First-principles data

| crystal | system | functional | remark | result |
|---|---|---|---|---|
| amorphous In-Ga-Zn oxide (In:Ga:Zn = 2:1:2) | In atom (with a share of the trapped electrons; neighbours O at 2.05, 2.21 and 2.22 Å; nearest metal Zn at 2.71 Å; 3.73 Å from the defect) at interstitial H (charge -1; as a hydroxyl; nearest metals In at 2.7 Å, Zn at 2.7 Å, Zn at 2.7 Å, Ga at 2.9 Å and Zn at 3.0 Å) | HSE06 ΔSCF on r2SCAN geometries | not checked against measurements; a learned potential made the glass; metals trap two of the electrons, and in HSE06 such forms are almost never as stable as charge +1; includes a lasting rearrangement of the glass; without the cell's charged background, about 0.2 eV higher per unit of positive charge | core-level In 3d binding-energy shift (relative to its element's mean in the defect-free film) -0.39 eV |
| amorphous In-Ga-Zn oxide (In:Ga:Zn = 2:1:3) | In atom (with a share of the trapped electrons; neighbours O at 2.07, 2.21, 2.27 and 2.46 Å; nearest metal Zn at 2.55 Å; 1.76 Å from the defect) at an O vacancy (charge 0; the missing O was bonded to 1 In and 2 Zn; nearest metals Zn at 1.2 Å, In at 1.8 Å, Zn at 2.5 Å, Zn at 3.3 Å and Zn at 3.3 Å) | HSE06 ΔSCF on r2SCAN geometries | not checked against measurements; a learned potential made the glass | core-level In 3d binding-energy shift (relative to its element's mean in the defect-free film) -0.25 eV |
| amorphous InGaO_x (In/Ga = 3/1) | In atom (with a share of the trapped electrons; neighbours O at 2.12, 2.15, 2.18, 2.22 and 2.61 Å; nearest metal Ga at 2.61 Å; 3.73 Å from the defect) at interstitial H (charge -1; as a hydroxyl; nearest metals Ga at 2.3 Å, In at 2.4 Å, Ga at 2.6 Å, In at 2.6 Å and In at 3.4 Å) | r2SCAN ΔSCF | not checked against measurements; a learned potential made the glass; it may ionize in a larger cell; metals trap two of the electrons, and in HSE06 such forms are almost never as stable as charge +1; without the cell's charged background, about 0.2 eV higher per unit of positive charge | core-level In 3d binding-energy shift (relative to its element's mean in the defect-free film) -0.60 eV |
| In<sub>2</sub>O<sub>3</sub> (amorphous) | metal atom (of those within 4 Å) whose 1s level changes most at an O vacancy (charge +2) | r2SCAN ΔSCF | not checked against measurements; a learned potential made the glass; without the cell's charged background, about 0.2 eV higher per unit of positive charge; some sites aren't minima in HSE06; some sites include a lasting rearrangement of the glass | core-level In 3d binding-energy shift (relative to its element's mean in the defect-free film, mean over 29 sites where that is In) 0.36 eV; core-level In 3d binding-energy shift (relative to its element's mean in the defect-free film, lowest of 29 sites where that is In) -0.17 eV; core-level In 3d binding-energy shift (relative to its element's mean in the defect-free film, highest of 29 sites where that is In) 0.81 eV; core-level In 3d binding-energy shift (relative to its element's mean in the defect-free film, mean over the 6 sites where it's bonded to 4 O) 0.43 eV; core-level In 3d binding-energy shift (relative to its element's mean in the defect-free film, mean over the 21 sites where it's bonded to 5 O) 0.33 eV |
| amorphous In-Ga-Zn-O (In:Ga:Zn = 4:1:1) | In atom (with a share of the trapped electrons; neighbours O at 2.16, 2.18, 2.30 and 2.50 Å; nearest metal Ga at 2.78 Å; 3.07 Å from the defect) at an O vacancy holding one H (charge -1; as H on metal; the missing O was bonded to 3 In; nearest metals In at 2.0 Å, In at 2.1 Å, In at 2.3 Å, In at 3.1 Å and In at 3.3 Å) | HSE06 ΔSCF on r2SCAN geometries | not checked against measurements; a learned potential made the glass; metals trap two of the electrons, and in HSE06 such forms are almost never as stable as charge +1; includes a lasting rearrangement of the glass; without the cell's charged background, about 0.2 eV higher per unit of positive charge | core-level In 3d binding-energy shift (relative to its element's mean in the defect-free film) -0.05 eV |
| amorphous In-Ga-Zn-O (In:Ga:Zn = 10:1:1) | In atom (neighbours O at 2.09, 2.10, 2.14, 2.17 and 2.49 Å; nearest metal Zn at 3.22 Å; 1.8 Å from the defect) at an O vacancy (charge +2; the missing O was bonded to 3 In; nearest metals In at 1.8 Å, In at 2.4 Å, In at 2.5 Å, In at 3.2 Å and In at 3.3 Å) | LAK ΔSCF on r2SCAN geometries | not checked against measurements; a learned potential made the glass; without the cell's charged background, about 0.2 eV higher per unit of positive charge | core-level In 3d binding-energy shift (relative to its element's mean in the defect-free film) 0.67 eV |
| amorphous InGaO_x (In/Ga = 2/1) | In atom (with a share of the trapped electrons; neighbours O at 2.13, 2.16, 2.19, 2.35 and 2.37 Å; nearest metal In at 3.14 Å; 1.92 Å from the defect) at an O vacancy (charge 0; the missing O was bonded to 4 In; nearest metals In at 1.7 Å, In at 1.9 Å, In at 2.3 Å, In at 2.4 Å and Ga at 3.5 Å) | r2SCAN ΔSCF | not checked against measurements; a learned potential made the glass; it may ionize in a larger cell | core-level In 3d binding-energy shift (relative to its element's mean in the defect-free film) -0.45 eV |
| amorphous In-Ga oxide (In:Ga = 1:2) | In atom (with a share of the trapped electrons; neighbours O at 2.15, 2.21, 2.22 and 2.33 Å; nearest metal Ga at 2.58 Å; 1.54 Å from the defect) at an O vacancy with one H 3.6 Å away (charge -1; as H on metal; the missing O was bonded to 1 In and 2 Ga; the metals nearest to the vacant site are In at 1.5 Å, Ga at 1.7 Å, In at 2.5 Å, Ga at 3.0 Å and Ga at 3.3 Å) | HSE06 ΔSCF on r2SCAN geometries | not checked against measurements; a learned potential made the glass; metals trap two of the electrons, and in HSE06 such forms are almost never as stable as charge +1; without the cell's charged background, about 0.2 eV higher per unit of positive charge | core-level In 3d binding-energy shift (relative to its element's mean in the defect-free film) -0.37 eV |
| low-density amorphous structure of InGaZnO<sub>4</sub> at 5.24 grams per cubic centimetre | In atom (with a share of the trapped electrons; neighbours O at 2.11, 2.21, 2.27 and 2.59 Å; H at 2.08 Å; nearest metal In at 2.84 Å; 1.55 Å from the defect) at an O vacancy holding one H (charge -1; as H on metal; the missing O was bonded to 2 In and 1 Zn; nearest metals In at 1.5 Å, In at 1.8 Å, Zn at 2.1 Å, Ga at 3.3 Å and Zn at 3.5 Å) | LAK ΔSCF on r2SCAN geometries | not checked against measurements; a learned potential made the glass; it may ionize in a larger cell; metals trap two of the electrons, and in HSE06 such forms are almost never as stable as charge +1; without the cell's charged background, about 0.2 eV higher per unit of positive charge | core-level In 3d binding-energy shift (relative to its element's mean in the defect-free film) -0.26 eV |
| amorphous In-Ga-Zn-O (In:Ga:Zn = 1:4:1) | In atom (with a share of the trapped electrons; neighbours O at 2.11, 2.30, 2.44 and 2.55 Å; nearest metal Ga at 2.75 Å; 3.47 Å from the defect) at interstitial H (charge -1; as a hydroxyl; nearest metals Ga at 2.5 Å, Zn at 2.7 Å, In at 2.7 Å, Ga at 3.0 Å and In at 3.0 Å) | r2SCAN ΔSCF | not checked against measurements; a learned potential made the glass; it may ionize in a larger cell; metals trap two of the electrons, and in HSE06 such forms are almost never as stable as charge +1; includes a lasting rearrangement of the glass; without the cell's charged background, about 0.2 eV higher per unit of positive charge | core-level In 3d binding-energy shift (relative to its element's mean in the defect-free film) -0.72 eV |
| amorphous In-Ga oxide (In:Ga = 1:1) | In atom (with a share of the trapped electrons; neighbours O at 2.21, 2.21, 2.24 and 2.50 Å; H at 2.03 Å; nearest metal Ga at 2.71 Å; 1.71 Å from the defect) at an O vacancy with one H 2.1 Å away (charge -1; as H on metal; the missing O was bonded to 1 In and 2 Ga; the metals nearest to the vacant site are Ga at 1.4 Å, In at 1.7 Å, Ga at 2.5 Å, Ga at 3.4 Å and Ga at 3.4 Å) | LAK ΔSCF on r2SCAN geometries | not checked against measurements; a learned potential made the glass; the structure isn't a minimum in HSE06; metals trap two of the electrons, and in HSE06 such forms are almost never as stable as charge +1; without the cell's charged background, about 0.2 eV higher per unit of positive charge | core-level In 3d binding-energy shift (relative to its element's mean in the defect-free film) -0.33 eV |
| amorphous In-Zn oxide (In:Zn = 1:2) | metal atom (of those within 4 Å) whose 1s level changes most at an O vacancy (charge +2) | HSE06 ΔSCF on r2SCAN geometries | not checked against measurements; a learned potential made the glass; without the cell's charged background, about 0.2 eV higher per unit of positive charge; some sites aren't minima in HSE06; some sites include a lasting rearrangement of the glass | core-level In 3d binding-energy shift (relative to its element's mean in the defect-free film, mean over 9 sites where that is In) 0.34 eV; core-level In 3d binding-energy shift (relative to its element's mean in the defect-free film, lowest of 9 sites where that is In) -0.02 eV; core-level In 3d binding-energy shift (relative to its element's mean in the defect-free film, highest of 9 sites where that is In) 0.61 eV |
| amorphous InZnO_x (In/Zn = 1/3) | In atom (with a share of the trapped electrons; neighbours O at 2.09, 2.14, 2.15 and 2.23 Å; nearest metal Zn at 2.81 Å; 1.99 Å from the defect) at an O vacancy with one H 2.1 Å away (charge -1; as H on metal; the missing O was bonded to 2 In and 2 Zn; the metals nearest to the vacant site are Zn at 1.7 Å, In at 2.0 Å, Zn at 2.3 Å, In at 2.6 Å and Zn at 2.6 Å) | r2SCAN ΔSCF | not checked against measurements; a learned potential made the glass; it may ionize in a larger cell; metals trap two of the electrons, and in HSE06 such forms are almost never as stable as charge +1; without the cell's charged background, about 0.2 eV higher per unit of positive charge | core-level In 3d binding-energy shift (relative to its element's mean in the defect-free film) -0.45 eV |
| amorphous InZnO_x (In/Zn = 5/1) | In atom (neighbours O at 2.17, 2.17, 2.17, 2.18, 2.20 and 2.23 Å; nearest metal In at 3.06 Å; 3.67 Å from the defect) at an O vacancy (charge +2; the missing O was bonded to 3 In; nearest metals In at 2.3 Å, In at 2.5 Å, In at 3.0 Å, In at 3.6 Å and In at 3.7 Å) | r2SCAN ΔSCF | not checked against measurements; a learned potential made the glass; includes a lasting rearrangement of the glass; without the cell's charged background, about 0.2 eV higher per unit of positive charge | core-level In 3d binding-energy shift (relative to its element's mean in the defect-free film) -0.13 eV |
| amorphous In-Ga-Zn-O (In:Ga:Zn = 2:3:1) | In atom (with a share of the trapped electrons; neighbours O at 2.16, 2.16, 2.26 and 2.54 Å; nearest metal Ga at 2.67 Å; 1.78 Å from the defect) at an O vacancy holding one H (charge -1; as H on metal; the missing O was bonded to 1 In and 2 Ga; nearest metals In at 1.8 Å, Ga at 1.8 Å, Ga at 2.4 Å, Zn at 2.8 Å and In at 2.9 Å) | HSE06 ΔSCF on r2SCAN geometries | not checked against measurements; a learned potential made the glass; metals trap two of the electrons, and in HSE06 such forms are almost never as stable as charge +1; without the cell's charged background, about 0.2 eV higher per unit of positive charge | core-level In 3d binding-energy shift (relative to its element's mean in the defect-free film) 0.07 eV |
| amorphous InZnO_x (In/Zn = 2/1) | In atom (with a share of the trapped electrons; neighbours O at 2.14, 2.16, 2.21 and 2.26 Å; nearest metal In at 3.22 Å; 2.03 Å from the defect) at an O vacancy with one H 4.4 Å away (charge -1; as H on metal; the missing O was bonded to 2 In and 2 Zn; the metals nearest to the vacant site are In at 1.8 Å, In at 2.0 Å, Zn at 2.2 Å, Zn at 3.2 Å and In at 3.5 Å) | r2SCAN ΔSCF | not checked against measurements; a learned potential made the glass; the structure isn't a minimum in HSE06; it may ionize in a larger cell; metals trap two of the electrons, and in HSE06 such forms are almost never as stable as charge +1; without the cell's charged background, about 0.2 eV higher per unit of positive charge | core-level In 3d binding-energy shift (relative to its element's mean in the defect-free film) -0.40 eV |